First-principles data

isolated Sn adatom on Zr(0001)
functional: transition-state theory on RPBE with PBEsol's prefactor
remark: the same calculation in r2SCAN+rVV10 missed its lab check on barriers; the program warned about an electronic state; the slab's magnetism may be an artefact
single-path hopping rate in the most favourable direction at 25 °C: 2.8e+10 s⁻¹
single-path hopping rate in the most favourable direction at 100 °C: 6.2e+10 s⁻¹

vacancy-compensated Mg-doped Pca2₁ Hf0.75Zr0.25O2, Mg on 6.25% of cation sites and vacancies on 3.12% of O sites, zero stress, single Hf23Zr7Mg2O62 SQS, lowest-energy unconstrained switching path found, 32 f.u. reversed
functional: r2SCAN+rVV10
remark: not checked against measurements
transition-state energy for polarization switching, relative to the initial polar state: 33.6 meV per formula unit

the reaction CH3CH2OH* → CH3CHOH* + H* on Ru(0001) precovered with 0.6 cymene per nm², 1.59 nm² cell, cymene: p-cymene
functional: harmonic transition-state theory on optB88-vdW//rev-vdW-DF2
remark: the same calculation in rev-vdW-DF2 missed its lab check on clean surfaces' barriers
log10 of the forward rate constant in s⁻¹ at 200 °C: 5.7
log10 of the forward rate constant in s⁻¹ at 300 °C: 6.9
log10 of the forward rate constant in s⁻¹ at 400 °C: 7.7
log10 of the backward rate constant in site⁻¹ s⁻¹ at 300 °C and unit coverages: 5.9

Al in #225, germanium atoms randomly occupying aluminum lattice sites, concentration of 5.8 per 100 host sites
functional: DFT (PBEsol)
typical nearest-neighbour Ge–Ge separation: 3.65 Å
typical nearest-neighbor distance from Ge to Al: 2.81 Å
typical nearest-neighbour Al–Al separation: 2.83 Å

bare TiN(100) modified by 2:1 O-for-N replacement (11.2/nm²), recoil ejection of O from the surface, O atom 0.08 Å below the topmost atom, with 2 O-Ti bonds to the surface, 11.31 eV recoil along the outward surface normal, 0.71 nm² cell, 0 K, single trajectory
functional: r2SCAN molecular dynamics
spin moment inside the atomic spheres of the oxygen at 4.71 fs: 0.00 μB
spin moment inside the atomic spheres of the oxygen at 9.97 fs: 0.00 μB
spin moment inside the atomic spheres of the oxygen at 15.22 fs: 0.00 μB
spin moment inside the atomic spheres of the oxygen at 22.88 fs: 0.86 μB
spin moment inside the atomic spheres of the oxygen at 31.93 fs: 1.06 μB
spin moment inside the atomic spheres of the oxygen at 42.42 fs: 1.15 μB

isolated W adatom on Ta(110) whose top layer contains Ru at a fraction of 1/4
functional: transition-state theory on r2SCAN+rVV10
remark: not checked against measurements; the added element's arrangement is assumed; the prefactor is assumed, and may be tenfold off
site-exchange rate per path with a top-layer atom, 25 °C: 3.8e-07 s⁻¹
site-exchange rate per path with a top-layer atom, 100 °C: 0.0025 s⁻¹
site-exchange rate per path with a top-layer atom, 250 °C: 56 s⁻¹
site-exchange rate per path with a top-layer atom, 400 °C: 14000 s⁻¹

amorphous InGaZnO_x (In/Ga/Zn molar ratio 1/1/4), O atom (neighbours Zn at 1.93 Å (which has 4 O), Zn at 1.97 Å (4 O), Zn at 2.01 Å (5 O), Zn at 2.01 Å (4 O)), non-defective cell, melt-quench realization 5, spectrum broadened by 1 eV, photon energies calibrated using the experimental ZnO peak
functional: r2SCAN with a full core hole
remark: such values missed their lab check; a learned potential made the glass
leading-edge position of the O K-edge XAS at σ_abs = 0.25 Mb: 531.79 eV
intensity-weighted mean energy of the O K-edge absorption (528–548 eV): 538.95 eV
O K-edge NEXAFS peak position (1st of 3): 533.4 eV
O K-edge XAS peak position (peak 2 of 3): 536.8 eV
energy of the 3rd of 3 peaks in the O K-edge XAS spectrum: 541.7 eV

gas-phase dissociation Cu(acac)(C2Me2) → Cu(acac) + MeC≡CMe, C2Me2: 2-butyne, acac: acetylacetonato
functional: PBE0-D3(BJ)//ωB97X-D3(BJ)
remark: not checked against measurements
bond dissociation energy at 0 K: 1.69 eV

Ru interstitial in a-Ge2As3Se5, total cell charge +2, mean over cells of the lowest-energy site
functional: r2SCAN meta-GGA
remark: this method missed its lab check; a learned potential made the glass; the guest binds to a flaw of the glass in some cells
distance from Ru to its nearest neighbor: 2.35 Å

alpha-Al2O3, complex of a La substitutional on Al and an interstitial Cu atom, charge 0, spin 1/2, about C1 symmetry, nucleus: Cu with 3 O at 1.95 to 2.00 Å and 1 Al at 2.17 Å, part of the defect and with the most spin
functional: r2SCAN on HSE06 geometries
remark: transition-metal guests' couplings missed their lab check; this charge is never the stable one
copper-63 isotropic hyperfine parameter: 3060 MHz
⁶³Cu anisotropic hyperfine constant b (A∥ = a + 2b): 56.9 MHz

GaAl3P4 in #215, In substitutional on Ga, alloy with ordered site occupancies
functional: r2SCAN meta-GGA
Bader charge on In for defect charge state q = 0: 0.95 e

interstitial oxygen close to the interface between Al2O3 and GaN(0001), 3.8 Å into a-Al2O3 from interface 1, Ga-face GaN(0001)/a-Al2O3, bonded to 2 Al + 1 O for q = 0, to 3 Al for q = -2
functional: HISS
remark: one site in one model; a metastable level in HSE06; the same calculation in HSE06 missed its lab check
thermodynamic charge-state transition energy (0/-1) from the valence band top of GaN: 1.76 eV
thermodynamic charge-state transition energy (-1/-2) from the valence band top of GaN: 1.09 eV